First-principles data

orthorhombic calcium niobium oxide (CaNb$_{3}$O$_{6}$) in Immm; DFT-r2SCAN; density 5.65 g/cm³; energy above competing phases 12 meV/atom; cohesive energy 6.72 eV/atom
cubic titanium bismuth antimonide (Ti$_{6}$BiSb) in Pm$\bar{3}$; DFT-r2SCAN; density 7.01 g/cm³; energy above competing phases 3 meV/atom; cohesive energy 4.43 eV/atom; states at Fermi level 0.58 per eV per atom
MgZnO2 in Pna21; DFT-PBE; density 4.12 g/cm³; energy above competing phases 26 meV/atom; cohesive energy 4.24 eV/atom
rhombohedral cesium cobalt fluoride (CsCoF$_{3}$) in R$\bar{3}$m; DFT-r2SCAN; density 5.00 g/cm³; cohesive energy 4.19 eV/atom
tetragonal calcium cobalt oxide (CaCoO$_{2}$) in I$\bar{4}$2d; r2SCAN+U; density 4.22 g/cm³
tetragonal magnesium cadmium telluride (Mg$_{3}$CdTe$_{4}$) in P$\bar{4}$m2; r2SCAN+rVV10; density 4.29 g/cm³; energy above competing phases 0 meV/atom; cohesive energy 3.00 eV/atom
rhombohedral lithium hafnium zirconium chloride (LiHfZr$_{3}$Cl$_{4}$) in R$\bar{3}$m; r2SCAN+D4; density 5.25 g/cm³; energy above competing phases 157 meV/atom; states at Fermi level 0.49 per eV per atom
trigonal nickel iron sulfide (Ni$_{11}$Fe$_{4}$S$_{16}$) in P3m1; DFT-r2SCAN; density 5.05 g/cm³; energy above competing phases 22 meV/atom; cohesive energy 4.26 eV/atom; states at Fermi level 0.34 per eV per atom